Ca2ScAg4Ge3 (No. 115), lattice parameters set to Ca2ScPd4Ge3 values by r2SCAN -> DOS within ~0.2 eV of E_F 0.376 states/eV per atom, Voigt–Reuss–Hill shear modulus 22.87 GPa, aggregate Young's modulus Y (VRH) 64.09 GPa, single-crystal elastic constant C11 145.3 GPa, single-crystal elastic constant C12 67.26 GPa, single-crystal elastic constant C13 101.8 GPa
Y2NiPdSn (Imm2) by LDA (VWN) -> DOS within ~0.2 eV of E_F 0.637 states/eV per atom
Fe6TeSSe (No. 8) by PBEsol -> DOS within ~0.2 eV of E_F 1.035 states/eV per atom, spin polarization ratio near the Fermi energy -20.43 %, largest single-site spin moment (m_max) 2.068 μB
NiFe3O6 (No. 65), -4.5% axial strain along [001] at fixed cross-section by PBEsol -> DOS within ~0.2 eV of E_F 0.690 states/eV per atom, spin polarization ratio near the Fermi energy -26.80 %, largest single-site spin moment (m_max) 1.668 μB
ScPt6Cd (No. 123), lattice parameters set to ScPt6Zn values by HSE06 -> DOS within ~0.2 eV of E_F 0.620 states/eV per atom, Voigt–Reuss–Hill shear modulus 91.73 GPa, aggregate Young's modulus Y (VRH) 246.5 GPa, single-crystal elastic constant C11 350.3 GPa, single-crystal elastic constant C12 213.7 GPa, single-crystal elastic constant C13 223.3 GPa
TiRuIr2Si5 (No. 156), lattice parameters set to TiRuNi2Si5 values by r2SCAN-L -> DOS within ~0.2 eV of E_F 0.495 states/eV per atom
PtPdGe2 (No. 31), +1.5% biaxial strain parallel to (001) by LAK -> DOS within ~0.2 eV of E_F 0.238 states/eV per atom
Ti3Co2PtSi3 (Cm) by r2SCAN -> DOS within ~0.2 eV of E_F 0.650 states/eV per atom
V5Si (No. 65) by rMS-RPBEl -> DOS within ~0.2 eV of E_F 0.895 states/eV per atom
MgLa2Cu3Al4 (No. 115) by HSE06 (remark: doubtful) -> DOS within ~0.2 eV of E_F 0.550 states/eV per atom
BaPd2Sb2 (No. 139), uniaxial [100] strain of +2.4% by MS-B86bl -> DOS within ~0.2 eV of E_F 0.414 states/eV per atom, strain energy per atom 4.320 meV per atom, uniaxial tensile stress (negative in compression) 2.338 GPa
InGa3PBi3 (No. 25) by PBEsol -> DOS within ~0.2 eV of E_F 0.139 states/eV per atom
Nb6Cr (C2/m), +3% biaxial strain in the (010) plane by PBEsol -> DOS within ~0.2 eV of E_F 1.230 states/eV per atom, strain energy per atom 20.34 meV per atom, mean biaxial stress (tension positive) 6.847 GPa
HfPtSe2Te2 (C2/m) by LDA -> DOS within ~0.2 eV of E_F 0.308 states/eV per atom
Y2Sc2O (No. 123), pressurized to 2 GPa by LAK -> DOS within ~0.2 eV of E_F 0.951 states/eV per atom
Sc2Fe3Ir (No. 166), ferromagnetic alignment by LDA -> DOS within ~0.2 eV of E_F 0.967 states/eV per atom, spin polarization ratio near the Fermi energy -8.13 %, largest single-site spin moment (m_max) 1.645 μB